Simulation summary

According to r2SCAN+rVV10, Zn incorporated on the Fe sublattice in Cs4 Fe2 O5 (C2/c) (sublattice concentration 1/8) (remark: not the ground state) has a net spin moment of the cell of 34 μB and a largest spin moment on one atom of 3.729 μB.
According to PET-MAD-S 1.6 (machine-learned potential), Hf substituting for Nb in Nb3Rh (Pm-3n) (1 in 24) has a substitution energy of -0.10 eV.
According to DD-RSH-CAM, Al2 Mg1 O4 (R3m) has a calculated band gap of 8.74 eV.
According to r2SCAN+D3(BJ), ordered Hf0.5Zr0.5Se5 (Amm2) has a volume of 26.1 Å³ per atom.
According to SevenNet-0+D3(BJ) (machine-learned potential), LaLu3O4Bi4S8 (I4mm) has a formation energy of -1.86 eV per atom.
At the HSE06 level, Pb substituting for Sn in SrSn2 (P-3m1) (1 in 18) shows a substitution energy of 0.19 eV.
According to HSE06, the (110) facet of Ba1 In5 Y4 (P4/mmm) (t_film = 5.3 Å) has a calculated band gap of 0.00 eV.
According to r2SCAN, a freestanding sheet of Cl3 Co1 (P-31m) (thickness of 3 layers) has a calculated smallest direct gap of 1.698 eV.
At the EAM (force field) level, the (110) facet of Co4 Fe5 (I4/mmm) (t_film = 11.9 Å) shows a surface energy of 1.69 J/m².
According to PBEsol, Al6 Co1 Ni6 Pt2 Ru1 (Imm2) has a formation energy of -0.53 eV per atom.
At the PBEsol level, Lu incorporated on the Sc sublattice (next to 3 La and 9 Sc) in La2 Sc3 (R-3m) (sublattice concentration 1/21) shows a density of states within about 0.4 eV of the Fermi level of 1.359 states/eV per atom.
At the mTASK level, the (010) facet of O5 Sc6 (C2/m) (t_film = 4.7 Å) shows a work function of 2.15 eV.
According to OFR2, a neutral vacant In site (site 2 of 2) in Au1 In3 Mg12 (P4/mmm) (32-atom cell, μi = μi(pure element)) (remark: doubtful: it includes the strain energy of another functional's geometry) has a formation energy of 1.33 eV.
At the PBEsol level, the (110) facet of ordered Hf0.5Zr1.5Pd (P4mm) (t_film = 7.0 Å) shows a density of states within about 0.2 eV of the Fermi level of 1.333 states/eV per atom.
According to LDA, a neutral vacant Al site in Al1 Ca3 Mg2 (Cmmm) (36-atom cell, μi = μi(pure element)) (remark: doubtful: it includes the strain energy of another functional's geometry) has a formation energy of 0.86 eV.
According to PBEsol, Nb incorporated on the Hf sublattice in Al1 Cu1 Hf1 Rh1 (F-43m) (sublattice concentration 1/8) has a density of states within about 0.4 eV of the Fermi level of 0.573 states/eV per atom.
At the r2SCAN level, the (001) surface of MnGaGe (I4/mmm) (11.5 Å film) shows a mean distance to the nearest neighbour of 2.611 Å, a distance between the film's outermost nuclei of 9.642 Å and a shortest distance between two atoms of 2.487 Å.
At the r2SCAN level, a neutral vacant C site in a sheet of C1 F2 Ti2 (45 atoms per supercell) shows a height between the outermost atoms of 4.780 Å, a mean outward shift of the defect site's first shell of neighbours of 0.025 Å and a largest shift of a host atom of 0.044 Å.
At the HSE06@PBE level, a freestanding sheet of Ga1 In1 S1 Se1 (Cm) (thickness of 2 layers) (remark: doubtful) shows an electron affinity of 3.53 eV.
According to DSH, Cd1 Na2 Se4 Si1 (I-42m) has a calculated widest gap near the Fermi level of 3.304 eV and a calculated gap between filled and empty levels of 3.304 eV.
According to r2SCAN, As incorporated on the S sublattice (next to 1 Cu and 3 Ti) in Co1 Cu2 S8 Ti3 (R-3m) (sublattice concentration 1/16) has a density of states within about 0.4 eV of the Fermi level of 0.321 states/eV per atom, a spin polarisation near the Fermi level of 31.03 %, a net spin moment of the cell of 1.029 μB and a largest spin moment on one atom of 0.870 μB.
According to r2SCAN, a neutral vacant Fe site (site 3 of 3) in Fe5 Ni1 Pt2 (Pbam) (32-atom cell, μi = μi(pure element)) has a formation energy of 1.59 eV.
At the HSE06 level, a neutral Te vacancy (next to 3 Be and 1 Zn) in MgBeZnTe3 (P3m1) (24-atom cell, from the pure elements) shows a formation energy of 3.59 eV.
Experiment gives LaGaO3 (orthorhombic perovskite, Pnma) a band gap of 4.4 eV. At the HSE03 level, rhombohedral perovskite LaGaO3 shows a calculated widest gap near the Fermi level of 5.226 eV and a calculated gap between filled and empty levels of 5.226 eV.